NbVAu2 [P4/mmm], -1.5% biaxial strain in the (110) plane | HSE06 hybrid DFT (remark: without LO-TO splitting) | top zone-centre optical mode 212 cm-1
Bi2OS2 [P4/nmm], under biaxial strain of +3% in the (110) plane | HSE06+D3 | lowest q = 0 optical phonon frequency ν_opt (minus sign if imaginary) -116.2 cm-1
BeZnSeTe [P3m1], at 1.5 GPa | DFT-LDA | volume per atom 21 A^3/atom
TiRh2Al [P4/mmm] | r2SCAN meta-GGA | formation enthalpy -1.0 eV per atom
RbScO2 [P6_3/mmc], under uniaxial strain of +1% in the [1-100] direction | CAM-B3LYP | lowest q = 0 optical phonon frequency ν_opt (minus sign if imaginary) 67.86 cm-1
TaNb2Bi3 [I4_1md] | HSE06 hybrid DFT | volume per atom 22 A^3/atom
Hf2ZnN [R-3m], under biaxial strain of -1.2% in the (0001) plane | DFT (PBEsol) | volume per atom 15 A^3/atom
Al2S2BrI [Pmm2] | rVV10 | volume per atom 25 A^3/atom
Mg2Ge2AsP3 [C2] | DFT (PBEsol) (remark: doubtful) | average electron effective mass 0.35 m_e
Ga2Al3O8 [C2/m], under biaxial strain of -2% in the (010) plane | DFT (PBEsol) (remark: without LO-TO splitting) | top zone-centre optical mode 785 cm-1
Cs4TlI4Cl [I4], under uniaxial strain of +0.8% in the [100] direction | DFT-LDA | calculated band gap 3.5 eV
Ag2TlBiCl6 [R3] | DFT (PBEsol) | static dielectric constant ε0 14
Sc2B3N5 [I-4m2], at a pressure of 2 GPa | r2SCAN meta-GGA | cell parameter a 2.817 Å | c lattice constant 21.75 Å | ρ_calc 3.700 g cm⁻³ | average nearest-neighbor distance 1.750 Å | Sc-site bond length averaged over the 4 nearest neighbours 2.012 Å
Cs2Cu2Cl2IBr [Amm2] | r2SCAN meta-GGA | maximum zone-centre phonon frequency ω_max of the modelled cell 241.9 cm-1 | E_mix (ref. CsCuClBr and CsCuClI, both Cmcm) 5.233 meV atom⁻¹
B1 niobium carbide, under uniaxial strain of +2.25% in the [111] direction | MEAM (force field) | lowest q = 0 optical phonon frequency ν_opt (minus sign if imaginary) 505.1 cm-1
LaHfP2 [R-3m] | r2SCAN meta-GGA | ρ0λ within the basal plane 15.81 10⁻¹⁶ Ω m² | ρ0 × λ (∥ c) 17.03 10⁻¹⁶ Ω m²
TiMo2Pt [P4_2/mmc] | DFT (PBEsol) | formation enthalpy -0.3 eV per atom
Nb2VC3 [P-3m1] | DFT (PBEsol) | volume per atom 10 A^3/atom
TiVNi2Si4 [P4/mmm] | DFT (PBEsol) | bulk elastic modulus 179 GPa
B2PAs [I-42d] | r²SCAN+D3(BJ) (remark: without LO-TO splitting) | top zone-centre optical mode 803 cm-1
In3Al2GaSb6 [P31m], under biaxial strain of +0.75% in the (0001) plane | SevenNet-0 (machine-learned potential) | volume per atom 34 A^3/atom
Hg2Be3S5 [R3m] | PET-OMat-S (machine-learned potential) | bulk elastic modulus 67 GPa
PtPdNi2Si2 [P4mm] | HSE06 hybrid DFT | N(E) within ~0.2 eV of EF 0.103 states/eV per atom | arithmetic mean of the Voigt and Reuss shear moduli 83.81 GPa | VRH-averaged elastic modulus E 223.0 GPa | C11 281.9 GPa | C12 190.4 GPa | C13 162.9 GPa
Ti2PtRe [P4/mmm] | DFT (PBEsol) | formation enthalpy -0.7 eV per atom